Calculated properties

Task: estimate the LDA result for a parallel bilayer of SnS2 on ZrS2 in AbC AbC stacking (sites lettered from the bottom, anions in capitals, strained to a common lattice) (remark: not checked against measurements).
Answer: interlayer gap Δz between the interfacial atomic planes 2.753 Å, electrostatic potential difference (vacuum above minus vacuum below) -39.4 mV, interlayer shear mode of rigid layers 22.2 cm^-1 and ω_LBM (rigid layers) 40.3 cm^-1

Q: What does HSE06 on r2SCAN geometries give for an H atom (neighbours Zn at 1.81 Å (which has 4 O); nearest O at 1.86 and 2.51 Å) with the most spin in its sphere at interstitial H (charge 0; as H on metal; nearest metals Zn at 1.8 Å, Zn at 2.3 Å, Zn at 2.3 Å, Ga at 2.3 Å and Ga at 2.5 Å) in non-crystalline In–Ga–Zn oxide with [In]:[Ga]:[Zn] = 4:1:1 (remark: a learned potential made the glass; the structure isn't a minimum in HSE06; this form is never the stable one in HSE06)?
A: The N_s↑ − N_s↓ in the atom's PAW sphere is 0.250 electrons.

Task: estimate the r2SCAN+rVV10 result for an unsupported 7-cation-layer (110) slab cleaved from ferroelectric o-HfO2 (Pca21) (polar axis c, bare) (remark: not checked against measurements; the k-mesh can miss a band edge).
Answer: ionisation potential referenced to the higher of the two faces' vacuum levels 5.50 eV, ionization potential (IP) at the face with the lower vacuum level 5.38 eV, E_vac − E_CBM at the surface with the higher vacuum level 1.78 eV, electron affinity of the surface with the lower vacuum level 1.66 eV and calculated E_gap (counting any surface states) 3.72 eV

Q: What does rev-vdW-DF2 give for Al(acac)(CH3)* → Al(CH3)* + acac* on the Al/Rh-terminated RhAl(110) surface (acac: acetylacetonate) (remark: this method puts whole depositions too far uphill)?
A: The reaction energy relative to isolated adsorbed species, without coadsorbate interactions is 0.87 eV.

Q: What does r2SCAN-D4/SMD//B3LYP-D4 give for Ge-Ge bond breaking by HF in aqueous germanium etching (cluster model GeH(GeH3)(OH)-GeH3) (3 further explicit waters, etchant at 1 mol/L, an alternative to the lowest path found, direct path with no adduct) (remark: this method missed its lab check; ωB97M-V's barriers for Ge and SiGe are far above those from measured etch rates)?
A: The Gibbs free energy barrier at 25 °C (largest rise from the reactants or any preceding minimum) is 133.4 kJ mol⁻¹.

Task: estimate the PBE0-D3(BJ)//ωB97X-D3(BJ) result for cleavage of the RhCl–CO bond in gas-phase RhCl(CO) (remark: not checked against measurements; a ground state's spin is unsure).
Answer: bond dissociation energy D_0 2.08 eV

Q: What does r²SCAN give for a Zr atom (bonded to 6 O at 2.07 to 2.24 Å and 1 N at 2.71 Å; 2.7 Å into the amorphous ZrO2 from the electrode's outer plane) in a stack of TiN(001)/a-ZrO2/TiN(001) stack with 5.2 extra O atoms per nm² (remark: one small model of the interface)?
A: The Zr Bader charge (ground state) is 2.67 e and the occupancy gain of the atom carrying the core hole (states within about ±1 eV of E_F) is 0.36.

Task: estimate the r2SCAN + T-matrix and Boltzmann transport result for B substituting for C in 3C-silicon carbide (charge -1, no free-carrier scattering, 1e20 defects/cm³) (remark: this method missed its lab check on dopants that give free carriers; the change in the bonds probably reaches beyond the atoms calculated).
Answer: average phonon-defect relaxation rate 1/τ at 2 THz, mass mismatch only 0.00012 ns⁻¹, average phonon-defect relaxation rate 1/τ at 3 THz, mass mismatch only 0.00061 ns⁻¹, average phonon-defect relaxation rate 1/τ at 4 THz, mass mismatch only 0.0020 ns⁻¹, average phonon-defect relaxation rate 1/τ at 6 THz, mass mismatch only 0.011 ns⁻¹, average phonon-defect relaxation rate 1/τ at 8 THz, mass mismatch only 0.049 ns⁻¹ and average phonon-defect relaxation rate 1/τ at 12 THz, mass mismatch only 0.079 ns⁻¹

Q: What does HSE06 give for a Zn-on-Ga antisite in IGZO in #10 (with its cations ordered, in its lowest form at each charge) (remark: not checked against measurements)?
A: The (0/-) CTL above the VBM is 0.65 eV, the shift per unit pressure of the (0/-1) defect level measured from the valence band edge, E_T − E_V is -11 meV/GPa and the d[E_C − ε(0/-1)]/dP is 34 meV/GPa.

Task: estimate the a collision-limit estimate on ωB97M-V//PBE0-D3(BJ) result for the gas-phase reaction Cr(PF3)3 → Cr(PF3)2 + PF3 (remark: not checked against measurements; a ground state's spin is unsure).
Answer: log10(k∞,max/s⁻¹) at 200 °C 8.2, log10(k∞,max/s⁻¹) at 300 °C 9.9 and log10(k∞,max/s⁻¹) at 400 °C 11.2

Q: What does harmonic transition-state theory on optB88-vdW//rev-vdW-DF2 give for the reaction CuO(Me-amd)* → Cu(Me-amd)* + O* on Cu(111) (Me-amd: N,N'-dimethylacetamidinate) (remark: the same calculation in rev-vdW-DF2 missed its lab check on barriers)?
A: The log10 of the forward rate constant in s⁻¹ at 200 °C is 4.6, the log10 of the forward rate constant in s⁻¹ at 300 °C is 6.0, the log10 of the forward rate constant in s⁻¹ at 400 °C is 7.0 and the log10(k_rev/s⁻¹) at 300 °C, per site at unit coverages is 11.2.

Q: What does RPBE on r2SCAN geometries give for antimony on the rhodium sublattice at the γ_us configuration for (111) slip by 1/6[11-2] in rhodium in #225 (remark: not checked against measurements)?
A: The E_seg at the site nearest the fault plane, negative for binding is -0.188 eV.

Task: estimate the PBE0-D3(BJ)/SMD//B3LYP-D4 result for hydrolytic Si–N scission mediated by aqueous H3PO4 in a SiH(OH)2-NHSiH3 cluster representing silicon nitride (3 further explicit waters, etchant at 1 mol/L, associative path) (remark: this method missed its lab check; in ωB97M-V/SMD it lies below a neighboring minimum, so is no barrier from that side).
Answer: TS2 free energy referenced to the free reactants (H-transfer step, T = 25 °C) 11.9 kJ mol⁻¹

Q: What does r2SCAN+rVV10 give for the ligand transfer F* + AlCl(CH3)2 → CH3* + AlFCl(CH3), which hands CH3 to a top Sc atom (originally bonded to 5 F) on fivefold site of ScF3(100) (1.62 nm² cell) (remark: the product has a lower form)?
A: The new C–Sc bond length in the product is 2.17 Å.

Task: estimate the RPBE//rev-vdW-DF2 result for MoHCp adsorbed on Si-terminated tetragonal MoSi2(112) (remark: the same calculation in rev-vdW-DF2 missed its lab check).
Answer: formation energy referenced to solid Mo and gas-phase CH4 and H2 5.00 eV

Q: What does ωB97X-D3(BJ) give for the transition state of the gas-phase silylation RhCl(CO)2 + Si2Cl6 → Rh(SiCl3)(CO)2 + SiCl4 (singlet path, step 1 of 2)?
A: The unsigned imaginary frequency ν_i is 119 cm^-1, the d(Rh–Si) of the additional bond between the reactants is 2.68 Å, the Mayer bond order (MBO) of the additional Rh–Si bond linking the reactants is 0.26, the d(Rh–Cl) of the additional bond between the reactants is 2.54 Å, the Mayer bond order (MBO) of the additional Rh–Cl bond linking the reactants is 0.39 and the total Hirshfeld charge of the reactant 1 fragment is 0.01 e.

Task: estimate the DD-PBE0 result for oxygen interstitial defect in a-In-Zn-O, In/Zn = 1/5 (at a site where it rests at charge 0 as a peroxide ion, with O bonded to In at 2.19 Å, Zn at 2.32 Å, and O bonded to Zn at 1.99 Å, Zn at 2.02 Å, In at 2.34 Å, Fermi level at the conduction band minimum, against ½O2) (remark: a learned potential made the glass; not checked against measurements, and a related check on crystals missed; one site in one model).
Answer: formation energy at charge -2 -1.92 eV

Task: estimate the ωB97M-V/SMD//B3LYP-D4 result for the first-formed intermediate of the etch step in which aqueous OH⁻ breaks the Si-N linkage of the silicon nitride model compound Si(NHSiH3)2F-NHSiH3 (3 further explicit waters, etchant at 1 mol/L, associative path; at this point: adduct).
Answer: WBI of the Si–N bond to the leaving group 0.73, q_IAO(central Si) 1.76 e, partial charge on the leaving nitrogen from intrinsic atomic orbital analysis -1.18 e and Wiberg bond order (WBO) of the new silicon–oxygen bond 0.53

Task: estimate the RPBE result for pseudomorphic Al/Ir(111) (remark: the same calculation in r2SCAN+rVV10 missed its lab check on wetting).
Answer: differential formation energy per atom of monolayer 1, unstrained bulk metal reference (wetting if negative) -0.88 eV, energy cost per atom of growing monolayer 2 from strain-free bulk metal -0.20 eV, energy cost per atom of growing monolayer 3 from strain-free bulk metal 0.11 eV, change in surface energy on adding the first monolayer, relative to the bulk metal -2.15 J/m2, mean adatom binding energy in the first ML, gas-phase atom reference (positive = bound) 4.04 eV and energy cost per atom of placing the first monolayer in the second layer, with the substrate's top layer above it -0.78 eV

Task: estimate the r2SCAN on r2SCAN+rVV10 geometries result for a surface N atom (bonded to 3 Ga, and to B of the adsorbate; level with the adsorbate-free surface's top heavy atom) beside reacted BCl3 (split into BCl2 (on N) and Cl (on Ga)) on clean GaN(10-10) (coverage 1.01 per nm²) (remark: other products may be lower).
Answer: N Bader charge (ground state) -1.89 e and q_Bader(N) with the core hole (hole charge included) -1.52 e

Q: What does LDA give for a SrTiO3–BaTiO3 perovskite superlattice with (111) orientation (3 and 1 cation planes in turn, stress-free, space group P1, pseudocubic axes a ≤ b ≤ c) (remark: the same calculation in r2SCAN+rVV10 missed its lab check; the cell is polar, so this may be a frozen ferroelectric's response; omits the quantum motion that keeps real SrTiO3 non-polar)?
A: The soft-mode wavenumber along a is 39 cm^-1, the polar soft-mode frequency ω_SM along b is 39 cm^-1, the ω_soft (E ∥ c) is 60 cm^-1, the soft-mode fraction of the ionic dielectric constant along a is 0.44, the soft-mode dielectric strength normalised to the sum over all polar phonons (E ∥ b) is 0.33 and the fractional soft-mode contribution to ε_ion along c is 0.27.

Task: estimate the r²SCAN result for Cu3Au-type HfIr3 (r2SCAN structure).
Answer: average carrier speed at the Fermi level 6.26 ×10⁵ m/s

Task: estimate the r2SCAN ΔSCF on r2SCAN+rVV10 geometries result for a surface Zn atom (bonded to 4 S; 2.0 Å below the surface's top heavy atom; one of 6 alike) of bare zinc-blende ZnS(110) (remark: its lab check passed, but had no case like this; its calibration, in a metal, may not carry over).
Answer: vacuum-referenced Zn 2p3/2 core-level binding energy calibrated against one experimental peak 1027.29 eV

Task: estimate the r2SCAN+rVV10 result for magnesium- and tin-codoped wurtzite GaN, with 8.33% and 8.33% of cation sites occupied, respectively (stress-free, one quasi-random Ga40Mg4Sn4N48 cell, single domain) (remark: this method missed its lab check).
Answer: piezoelectric charge coefficient (d33) 3.8 pm/V, piezoelectric charge coefficient (d31) -1.9 pm/V, piezoelectric charge coefficient (d15) -3.9 pm/V and d33,f of a substrate-clamped film along the c axis 2.79 pm/V

Q: What does HSE06 give for a vacancy of N in h-BN in P63/mmc (at the measured lattice, charge 0, spin 1/2, about Cs symmetry, nucleus: N with 3 B at 1.44 to 1.48 Å, 2.81 Å from the atom with the most spin, mean of 2 alike)?
A: The ¹⁴N isotropic hyperfine coupling constant is -1.95 MHz, the ¹⁴N anisotropic hyperfine constant b (A∥ = a + 2b) is 0.26 MHz, the ¹⁴N NQCC is 0.88 MHz, the quadrupole asymmetry parameter is 0.27, the net unpaired spin inside the atomic Voronoi polyhedron is 0.004 electrons and the N_s↑ − N_s↓ in the atom's PAW sphere is -0.001 electrons.

Q: What does r2SCAN+rVV10 give for an unsupported 6-cation-layer slab model of the rutile (P42/mnm) TiO2 (100) surface (2×2 cell, with 8 H2O taken up on each face per 54 Å² cell) (remark: not checked against measurements; some molecules are loosely bound and turn easily; sensitive to the arrangement of H)?
A: The size of the vacuum-level shift from one face to the other is 0.02 eV and the change in ionization potential relative to the bare film (from the bulk VBM, averaged over both surfaces) is -1.47 eV.

Q: What does HSE06 on r2SCAN+rVV10 geometries give for layered hexagonal (held flat) GaN with Zr on 18.8% of the cation sites and compensating vacancies on 6.25% of the cation sites (stress-free, one quasi-random Ga36Zr9N48 cell) (remark: not checked against measurements)?
A: The energy above the wurtzite phase is 280.8 meV per formula unit.

Task: estimate the r2SCAN-D4/SMD//B3LYP-D4 result for the aqueous reaction HOOCCOOH + Sn(OH)3(OGa(OH)2(H2O)) → Ga(OH)2(OC(O)(C(O)(OH)))(H2O) + Sn(OH)4 (undissociated molecules at 1 mol/L in pure water, no explicit solvent) (remark: checked against only a few measurements).
Answer: ΔG_rxn at 25 °C -25.1 kJ mol⁻¹

Task: estimate the LC-ωPBE-D3(BJ)/SMD//B3LYP-D4 result for the aqueous cleavage of the Si-N bond of SiF3-NH2 (a cluster model of silicon nitride) by acid hydrolysis with H3O⁺ (3 further explicit waters, etchant at 1 mol/L, associative path) (remark: this method missed its lab check; probably too high, as the hydronium must stay beside the bond).
Answer: Gibbs free energy of the product complex relative to the separated reactants at 25 °C -57.7 kJ mol⁻¹

Q: What does r2SCAN+rVV10 give for one Sb atom on free-standing monolayer 1H-WSe2 with O in place of one Se of the upper face (at the transition state for passing through)?
A: The out-of-plane position relative to the sheet centre plane is -1.33 Å, the Bader charge on the Sb atom is 0.44 e, the Hirshfeld magnetic moment of Sb is 0.25 μB, the total magnetisation is 1 μB, the d_min(Sb–Se) is 2.49 Å and the d_min(Sb–W) is 2.62 Å.

Task: estimate the rev-vdW-DF2 result for CH adlayer on the Al/Sc-terminated Al3Sc(111) surface (1.16 nm² cell) (remark: not checked against measurements).
Answer: average formation energy per adsorbate with respect to CH4 and H2 gases, 0.9 adsorbates/nm² 1.33 eV and average formation energy per adsorbate with respect to CH4 and H2 gases, 3.4 adsorbates/nm² 1.14 eV

Q: What does r2SCAN+rVV10 give for the reaction Hf-O + HF → Hf-F + H-O of one molecule with one Hf-O bond in Hf2Si2O5N2 with an amorphous structure (at one 2.04 Å bond picked for a low transition state, with the attacked Hf bonded to 2 N and 3 O, and the leaving O to 3 Hf at angles of 100° and 143° to the bond) (remark: a learned potential made the glass; rough, as the saddle's unstable mode wasn't resolved; the attacked bond doesn't fully break)?
A: The ΔE_ZPE at the TS (vs. free gas + empty glass) is 0.04 eV.